First-principles data

According to ωB97M-V//ωB97X-D3(BJ), the gas-phase dissociative electron attachment e⁻ + Zr(SiMe3)(OMe)3 → Zr(OMe)3⁻ + SiMe3 (remark: not checked against measurements) has a thermodynamic threshold (T = 0 K) of 2.32 eV. At the CCSD(T)//ωB97X-D3(BJ) level, the gas-phase ion-pair dissociation e⁻ + PtBr2(CO)2 → PtBr(CO)2⁺ + Br⁻ + e⁻ (remark: not checked against measurements) shows a thermodynamic threshold (T = 0 K) of 7.90 eV. At the ωB97M-V//ωB97X-D3(BJ) level, the gas-phase dissociative ionization e⁻ + NbF5(NHMe2) → NbF5⁺ + HNMe2 + 2 e⁻ (remark: not checked against measurements) shows a thermodynamic threshold (T = 0 K) of 14.61 eV. At the ωB97M-V//ωB97X-D3(BJ) level, the gas-phase dissociative electron attachment e⁻ + Zr(OMe)4(PH3) → Zr(OMe)3(PH3) + OCH3⁻ (remark: not checked against measurements) shows a thermodynamic threshold (T = 0 K) of 3.30 eV. At the CCSD(T)//ωB97X-D3(BJ) level, the gas-phase ion-pair formation e⁻ + Ti(MeCp)H3 → TiH3⁺ (rearranged) + MeCp⁻ + e⁻ (remark: not checked against measurements; some of this molecule's thresholds have a large triples correction) shows a thermodynamic threshold (T = 0 K) of 9.87 eV. At the CCSD(T)//ωB97X-D3(BJ) level, the gas-phase ion-pair formation e⁻ + Ta(NtBu)F → TaF⁻ + NtBu⁺ (rearranged) + e⁻ (remark: not checked against measurements) shows a thermodynamic threshold (T = 0 K) of 11.58 eV. According to r2SCAN-D4//ωB97X-D3(BJ), the gas-phase dissociative ionization e⁻ + MgPhCl → MgPh + Cl⁺ + 2 e⁻ (remark: not checked against measurements) has a thermodynamic threshold (T = 0 K) of 17.80 eV. At the CCSD(T)//ωB97X-D3(BJ) level, the gas-phase ion-pair formation e⁻ + CoCp(C2H4) → Co(C2H4)⁺ + Cp⁻ + e⁻ (remark: not checked against measurements; spin-contaminated) shows a thermodynamic threshold (T = 0 K) of 8.71 eV. According to B2GP-PLYP-D3(BJ)//ωB97X-D3(BJ), the gas-phase dissociative electron attachment e⁻ + AlCl2(iPr-amd) → AlCl2⁻ + iPr-amd (iPr-amd: N,N'-diisopropylacetamidinato) (remark: not checked against measurements) has a thermodynamic threshold (T = 0 K) of 3.34 eV. According to CCSD(T)//ωB97X-D3(BJ), the gas-phase ion-pair formation e⁻ + FeCp(CO) → Fe(CO)⁺ + Cp⁻ + e⁻ (remark: not checked against measurements; some of this molecule's thresholds have a large triples correction) has a thermodynamic threshold (T = 0 K) of 9.29 eV. At the PBE0-D3(BJ)//ωB97X-D3(BJ) level, the dissociative ionization channel e⁻ + Zn(NiPr2) → NiPr2⁺ + Zn + 2e⁻ (gas phase, rearranged cation) (remark: not checked against measurements) shows a thermodynamic threshold (T = 0 K) of 5.11 eV. At the PBE0-D3(BJ)//ωB97X-D3(BJ) level, the gas-phase ion-pair formation e⁻ + YH(tBu)2 → Y(tBu)2⁺ (rearranged) + H⁻ + e⁻ (remark: not checked against measurements) shows a thermodynamic threshold (T = 0 K) of 7.17 eV. At the CCSD(T)//ωB97X-D3(BJ) level, the gas-phase dissociative electron attachment e⁻ + Y(NH2)(NMe2)2 → Y(NMe2)2⁻ + NH2 (remark: not checked against measurements) shows a thermodynamic threshold (T = 0 K) of 3.23 eV. At the B2GP-PLYP-D3(BJ)//ωB97X-D3(BJ) level, the gas-phase dissociative ionization e⁻ + Cu(NMe2)2 → Cu(NMe2) + NMe2⁺ (rearranged) + 2 e⁻ (remark: not checked against measurements) shows a thermodynamic threshold (T = 0 K) of 7.61 eV. At the CCSD(T)//ωB97X-D3(BJ) level, the gas-phase ion-pair formation e⁻ + GeMe3(NHMe) → GeMe2(NHMe)⁺ + CH3⁻ + e⁻ (remark: not checked against measurements) shows a thermodynamic threshold (T = 0 K) of 9.06 eV. According to ωB97M-V//ωB97X-D3(BJ), the gas-phase dissociative electron attachment e⁻ + AsMe2(NHtBu) → AsMe2 + NHtBu⁻ (remark: not checked against measurements) has a thermodynamic threshold (T = 0 K) of 1.98 eV. At the PBE0-D3(BJ)//ωB97X-D3(BJ) level, the gas-phase ion-pair formation e⁻ + Mg(OH)(dmap) → Mg(dmap)⁺ + OH⁻ + e⁻ (dmap: 1-dimethylamino-2-propoxo) (remark: not checked against measurements) shows a thermodynamic threshold (T = 0 K) of 9.03 eV. At the PBE0-D3(BJ)//ωB97X-D3(BJ) level, gas-phase DEA to HfCl3(hmds) forming HfCl3⁻ + hmds (hmds: bis(trimethylsilyl)amido) (remark: not checked against measurements) shows a thermodynamic threshold (T = 0 K) of 3.74 eV. According to B2GP-PLYP-D3(BJ)//ωB97X-D3(BJ), the gas-phase ion-pair formation e⁻ + MgCpCl → MgCp⁺ + Cl⁻ + e⁻ (remark: not checked against measurements) has a thermodynamic threshold (T = 0 K) of 7.91 eV. According to PBE0-D3(BJ)//ωB97X-D3(BJ), the gas-phase dissociative ionization e⁻ + Si(NMe2)3 → Si(NMe2)2 + NMe2⁺ (rearranged) + 2 e⁻ (remark: not checked against measurements) has a thermodynamic threshold (T = 0 K) of 7.93 eV. According to PBE0-D3(BJ)//ωB97X-D3(BJ), the gas-phase dissociative ionization e⁻ + CuF(hfac) → Cu(hfac) + F⁺ + 2 e⁻ (hfac: hexafluoroacetylacetonato) (remark: not checked against measurements; the double hybrid and the other functionals disagree) has a thermodynamic threshold (T = 0 K) of 21.15 eV. At the ωB97M-V//ωB97X-D3(BJ) level, the gas-phase dissociative electron attachment e⁻ + Ti(vinyl)(NMe2)3 → Ti(NMe2)3⁻ + C2H3 (remark: not checked against measurements; a ground state's spin is unsure) shows a thermodynamic threshold (T = 0 K) of 3.05 eV. At the ωB97M-V//ωB97X-D3(BJ) level, the gas-phase dissociative ionization e⁻ + Y(OH)(OiPr)2 → Y(OH)(OiPr) + OiPr⁺ (rearranged) + 2 e⁻ (remark: not checked against measurements) shows a thermodynamic threshold (T = 0 K) of 10.42 eV. At the CCSD(T)//ωB97X-D3(BJ) level, the gas-phase dissociative ionization e⁻ + ZnMe2(SMe2) → ZnMe2⁺ + Me2S + 2 e⁻ (remark: not checked against measurements) shows a thermodynamic threshold (T = 0 K) of 9.27 eV. According to CCSD(T)//ωB97X-D3(BJ), the gas-phase dissociative ionization e⁻ + GaPhCl2 → GaPhCl + Cl⁺ + 2 e⁻ (remark: not checked against measurements) has a thermodynamic threshold (T = 0 K) of 17.34 eV. At the PBE0-D3(BJ)//ωB97X-D3(BJ) level, the gas-phase dissociative electron attachment e⁻ + V(SMe)4 → V(SMe)3⁻ (rearranged) + SMe (remark: not checked against measurements) shows a thermodynamic threshold (T = 0 K) of 0.73 eV. According to ωB97M-V//ωB97X-D3(BJ), the gas-phase ion-pair formation e⁻ + VCp(OH) → VCp⁺ + OH⁻ + e⁻ (remark: not checked against measurements) has a thermodynamic threshold (T = 0 K) of 9.31 eV. At the ωB97M-V//ωB97X-D3(BJ) level, the gas-phase dissociative electron attachment e⁻ + LaEt2(OH) → LaEt2 + OH⁻ (remark: not checked against measurements) shows a thermodynamic threshold (T = 0 K) of 3.77 eV. According to PBE0-D3(BJ)//ωB97X-D3(BJ), the gas-phase dissociative ionization e⁻ + MnCp(CO)(PH3) → MnCp(CO)⁺ + PH3 + 2 e⁻ (remark: not checked against measurements; a ground state's spin is unsure) has a thermodynamic threshold (T = 0 K) of 6.80 eV. According to CCSD(T)//ωB97X-D3(BJ), the gas-phase dissociative ionization e⁻ + SiCl(OMe)3 → SiCl(OMe)2⁺ + OCH3 + 2 e⁻ (remark: not checked against measurements) has a thermodynamic threshold (T = 0 K) of 11.97 eV. At the PBE0-D3(BJ)//ωB97X-D3(BJ) level, the gas-phase dissociative ionization e⁻ + Cr(CO)4(CNMe) → Cr(CO)3(CNMe)⁺ + CO + 2 e⁻ (CNMe: methyl isocyanide) (remark: a ground state's spin is unsure) shows a thermodynamic threshold (T = 0 K) of 7.84 eV. At the CCSD(T)//ωB97X-D3(BJ) level, the gas-phase ion-pair formation e⁻ + Si(nBu)Cl3 → Si(nBu)Cl2⁺ + Cl⁻ + e⁻ (remark: not checked against measurements) shows a thermodynamic threshold (T = 0 K) of 8.08 eV.